PBE gives a sheet of SnGePCl (+0.75% biaxial strain in its plane) (remark: doubtful: the k-points may have missed a band edge, or a crossing of bands) a CBM effective mass of 0.51 mₑ.
Stillinger-Weber (force field) predicts that trigonal HgCdS2 in No. 156 has an atomic volume of 25.0 Å3/atom.
HSE03 gives a free-standing 2D crystal of InSbSeTe2 (fixed BiSbSeTe2 cell) a theoretical E_g of 0.94 eV.
PBEsol gives orthorhombic In2ClBr in No. 38 (fixed Li2ClBr cell) an average nearest-neighbor distance of 2.747 angstrom and an average In-site bond length (first coordination sphere) of 2.763 angstrom.